Calculated properties

The (110) surface of Mo2C (Pbcn) (7.4 Å film) was studied in SevenNet-l3i5 (machine-learned potential), where its surface energy equals 3.35 J m-2.
Within DFT-HSE06, Ti₄MnRh₃ (110) (P4/mmm) (6.3 Å slab) (remark: doubtful: it includes the strain energy of another functional's geometry) is found to have a surface energy of 2.30 J m-2.
AgCu₂Sn₄ (101̄1) (R3̄m) (7.4 Å slab) was studied in SOGGA (remark: doubtful: it includes the strain energy of another functional's geometry), where its surface energy equals 0.74 J m-2.
Within DFT-PBEsol, a (100) slab of LaSe₂ (lanthanum diselenide) (Immm) (4.3 Å slab) is found to have a surface energy of 0.56 J m-2.
A (010) slab of cobaltite (cobalt sulfarsenide) (5.5 Å slab) was studied in HSEsol (remark: doubtful: it includes the strain energy of another functional's geometry), where its surface energy equals 1.51 J m-2.
Within DFT-PBEsol, FeCuO₃ (0001) (R3̄) (9.1 Å slab) (remark: not the ground state) is found to have a surface energy of 0.53 J m-2.
Within HISS, a (100) slab of TiS (titanium monosulfide) (I4₁md) (11.2 Å slab) (remark: doubtful: it includes the strain energy of another functional's geometry) is found to have a surface energy of 2.08 J m-2.
Within MACE-MPA-0 (machine-learned potential), NaCl-type tin selenide (110) (14.7 Å slab) is found to have a surface energy of 0.26 J m-2.
CoNiCu₃ (110) (I4mm) (7.0 Å slab) was studied in r²SCAN+rVV10 (remark: doubtful: it includes the strain energy of another functional's geometry), where its surface energy equals 2.34 J m-2.
Within MACE-MPA-0 (machine-learned potential), the (100) surface of Ta2WMn (Pmma) (8.9 Å film) is found to have a surface energy of 2.75 J m-2.
Within DFT-HSE06, AgInSeTe (112̄0) (R3m) (4.4 Å slab) (remark: doubtful: it includes the strain energy of another functional's geometry) is found to have a surface energy of 0.08 J m-2.
Within DFT-HSE06, AcTlSe₂ (112̄0) (R3̄m) (6.8 Å slab) is found to have a surface energy of 0.64 J m-2.
Ti₂IrRh (001) (Cmcm) (6.4 Å slab) was studied in DFT-r2SCAN, where its surface energy equals 2.38 J m-2.
The (010) surface of Ba2YS3 (C2/m) (12.6 Å film) was studied in DFT-r2SCAN, where its surface energy equals 0.94 J m-2.
Within DFT-PBEsol, La₄Sc (110) (I4/mmm) (5.1 Å slab) is found to have a surface energy of 0.89 J m-2.
Within PBEsol+SOC, inverse Heusler Mn₂CoSb (110) (4.2 Å slab) is found to have a surface energy of 1.56 J m-2.
The (001) surface of SrIrSi (P213) (6.4 Å film) was studied in DFT-r2SCAN, where its surface energy equals 1.20 J m-2.
Within HISS, NbRhAu (110) (I4mm) (7.1 Å slab) (remark: doubtful: it includes the strain energy of another functional's geometry) is found to have a surface energy of 1.78 J m-2.
Within DFT-PBEsol, the (110) surface of Mn4Co3Ni (P4/mmm) (4.0 Å film) is found to have a surface energy of 2.62 J m-2.
Within PET-OMat-S (machine-learned potential), HgZn₂Se₃ (010) (Cc) (18.5 Å slab) is found to have a surface energy of 0.21 J m-2.
FrAsH (010) (C2/m) (5.7 Å slab) was studied in DFT-r2SCAN, where its surface energy equals 0.25 J m-2.
Within r²SCAN+D3(BJ)+SOC, the (110) surface of In3NP2 (Cmc21) (11.5 Å film) (remark: doubtful: it includes the strain energy of another functional's geometry) is found to have a surface energy of 0.76 J m-2.
The (110) surface of Pd3AuZn4 (P4/mmm) (10.2 Å film) was studied in vdW-DF2 (remark: doubtful: it includes the strain energy of another functional's geometry), where its surface energy equals 0.85 J m-2.
The (100) surface of Hf2Nb3TiC6 (C2/m) (9.5 Å film) was studied in rev-vdW-DF2 (remark: doubtful: it includes the strain energy of another functional's geometry), where its surface energy equals 3.77 J m-2.
Y₂ScZn (110) (P4mm) (9.7 Å slab) was studied in WC (remark: doubtful: it includes the strain energy of another functional's geometry), where its surface energy equals 1.24 J m-2.
Sc₄ZrRh (110) (C2/m) (6.3 Å slab) was studied in DFT-PBEsol, where its surface energy equals 1.59 J m-2.
Within DFT-HSE06, KZnSb (112̄0) (P6₃/mmc) (9.0 Å slab) is found to have a surface energy of 0.43 J m-2.
Within r²SCAN+SOC, the (11-20) surface of MgPbF6 (R-3) (13.3 Å film) (remark: doubtful: it includes the strain energy of another functional's geometry) is found to have a surface energy of 0.73 J m-2.
InSbSnS (112̄0) (R3m) (4.8 Å slab) was studied in HISS+SOC (remark: doubtful: it includes the strain energy of another functional's geometry), where its surface energy equals 0.28 J m-2.
Within DFT-PBEsol, Ti₆Sn₂O (111) (Fm3̄m) (19.1 Å slab) is found to have a surface energy of 1.75 J m-2.
ScZrCoSi₂ (001) (C2/m) (8.2 Å slab) was studied in DFT-PBEsol, where its surface energy equals 2.27 J m-2.
The (100) surface of SrMgPt2Sn (I-4m2) (4.3 Å film) was studied in r²SCAN+D3(BJ)+SOC, where its surface energy equals 1.23 J m-2.